DFT results

W₂SeTe₃ in P3m1, under 2 GPa pressure / PBE+D3(BJ) / calculated lowest direct band-gap energy E_dir: 1.033 eV
2H-SnS2 in P-3m1 / PBE+D3 / calculated lowest direct band-gap energy E_dir: 1.823 eV; vs experimental value: smallest direct gap 2.88 eV (CdI2 type, single crystal, forbidden direct transitions, optical absorption)
NbCrC (niobium chromium carbide) in P3m1 / DFT-PBEsol / cell volume per atom: 11.7 Å³ per atom
PrMn₂Ge₂C in P4/mmm / DFT-PBE / mass density: 7.839 g/cc / mean nearest-neighbour distance: 2.276 angstrom / a-axis lattice constant: 3.941 angstrom / length of lattice vector c: 5.564 angstrom / Pr-site bond length averaged over the 18 nearest neighbours: 3.186 angstrom